Simulation summary

PdGeSe (Pca2_1, No. 29) was studied in DFT-r2SCAN, where its shear modulus equals 56 GPa and its Young's modulus equals 143 GPa.
Au3TaTe4 (P-43m) (temperature: 300, bands: hse06, carriers: holes, doping: 19) was studied in strained cells' stresses (r²SCAN+rVV10), where its longitudinal modulus, as AMSET was given it equals 56 GPa.
ZrTiRu2Rh2Al2 (R-3m) was studied in Boltzmann equation in r²SCAN, where its share of the lattice thermal conductivity that is tunnelling between modes at 300 K by the Boltzmann equation in r2SCAN equals 1.00 % and its mean width of the phonons, as a share of their frequency, at 300 K by the Boltzmann equation in r2SCAN equals 0.40 %.
Within r²SCAN+rVV10, CsBi (P2_1/c, No. 14) (temperature: 300) is found to have a lattice thermal conductivity in its best direction at 300 K by the Boltzmann equation in r2SCAN of 0.37 W/(m K), a mean lattice thermal conductivity with one isotope of each element at 300 K by the Boltzmann equation in r2SCAN of 0.28 W/(m K), a share of the heat-carrying phonons' scattering that is by four-phonon collisions at 300 K by the Boltzmann equation in r2SCAN of 9.1 %, a free path beyond which half of the heat is carried at 300 K by the Boltzmann equation in r2SCAN of 10.8 nm, a lattice thermal conductivity along a at 300 K by the Boltzmann equation in r2SCAN of 0.21 W/(m K) and a lattice thermal conductivity along b at 300 K by the Boltzmann equation in r2SCAN of 0.37 W/(m K).
Within DFT-r2SCAN, CsHfZr3As2Te4 (Pm, No. 6) is found to have a calculated band gap of 0.00 eV.
Within DFT-r2SCAN, the BaTa4O6 (1 0 0) surface (P4/mmm, No. 123) is found to have a surface energy of 1.55 J/m2.
Ba4AlNbO8 (Cmmm) was studied in Boltzmann equation in r²SCAN, where its share of the lattice thermal conductivity that is tunnelling between modes at 300 K by the Boltzmann equation in r2SCAN equals 7.17 %, its ratio of the best direction's lattice thermal conductivity to the worst's at 300 K by the Boltzmann equation in r2SCAN equals 1.48, its lattice thermal conductivity in its worst direction at 300 K by the Boltzmann equation in r2SCAN equals 4.00 W/(m K), its mean width of the phonons, as a share of their frequency, in r2SCAN at 300 K equals 2.4 % and its mean lattice thermal conductivity at 300 K by the Boltzmann equation in r2SCAN equals 5.26 W/(m K).
Within DFT-r2SCAN, ordered Bi6W0.5Mo1.5TeO18 (P1, No. 1) is found to have a density of 8.61 g/cm³, an energy above competing phases of 16 meV/atom and a cohesive energy of 4.53 eV/atom.
Rh3IrS6 (P-1, No. 2) (temperature: 900, bands: hse06, carriers: holes, doping: 19) was studied in AMSET without the carriers' screening of phonons (r²SCAN's bands fitted to HSE06's, with spin-orbit coupling), where its Seebeck coefficient with 10¹⁹ holes per cm³ at 900 K by AMSET equals 454 μV/K.
Within DFT-r2SCAN, LaNiAsO6 (P6_322, No. 182) (temperature: 300) is found to have a lattice thermal conductivity along c at 300 K by the Boltzmann equation in r2SCAN of 11.93 W/(m K).
Within DFT-r2SCAN, the Cr5C4N (0 5 1) surface (Amm2, No. 38) (ISPIN = 1) is found to have a surface energy of 3.66 J/m2.
Within DFT-r2SCAN, Ru4ZnSi3 (P4/mmm) is found to have a net magnetic moment of 0.00 μB/atom.